Simulation summary

Mg2Rh3Sc2 [R-3m] by r2SCAN -> phonon-limited basal-plane resistivity at room temperature 14.03 μΩ cm, phonon contribution to the c-axis resistivity at room temperature 10.03 μΩ cm, electron-phonon coupling strength λ 0.179, average distance an electron travels between collisions at room temperature 14.35 nm